{"compound": "amorphous SiO2 surface with 4.1 fluorine atoms per square nanometer", "system": "etch step (*O)2SiF2 + HF(g) + H2O(g) → (*O)SiF3 + *OH + H2O(g) (HF breaking the Si-O back bond, with H2O as the proton's relay), at the silicon atom that originally has 1.56 and 1.58 Å Si-F bonds and 1.60 and 1.61 Å Si-O bonds, losing the 1.61 Å bond, 1.45 nm² per cell", "method": "r2SCAN+rVV10", "remark": "one patch of a glass that a learned potential made; one site of one small amorphous model; the surface is metastable, as it has a lower form", "length of the new Si-F bond in the product [Å]": 1.57, "length of the new O-H bond in the product [Å]": 0.96}
{"compound": "Si(111) terminated with one F per outermost Si atom", "system": "etch step (*Si)3Si• + XeF2(g) → (*Si)3SiF + XeF(g) (the dangling bond taking F from XeF2), 1.15 nm² supercell", "method": "r2SCAN+rVV10", "length of the new Si-F bond in the product [Å]": 1.60}
{"compound": "(2×1)-reconstructed Si0.5Ge0.5(100) surface with each dimer atom terminated by one fluorine atom", "system": "etch step (*GeF)(*Si)2SiF + HF(g) → (*Si)2SiF2 + *GeHF (HF breaking the Si-Ge dimer bond), Si site with initial bond lengths Si–F 1.60 Å, Si–Si 2.35 and 2.36 Å, Si–Ge 2.47 Å, cleavage of the 2.47 Å bond, 1.22 nm² surface cell", "method": "r2SCAN+rVV10", "remark": "one random arrangement of the alloy", "length of the new Si-F bond in the product [Å]": 1.60, "length of the new Ge-H bond in the product [Å]": 1.52}
{"compound": "β-Si3N4(0001) terminated with 6.0 NH2/nm² and 6.0 NH/nm²", "system": "etch step (*N)2(*NH)SiF + CHF3(g) → (*N)2SiF2 + *NH(CHF2) (CHF3 breaking the Si-N back bond (to *NH)), 1.50 nm² supercell", "method": "r2SCAN+rVV10", "length of the new Si-F bond in the product [Å]": 1.72, "length of the new N-C bond in the product [Å]": 1.28}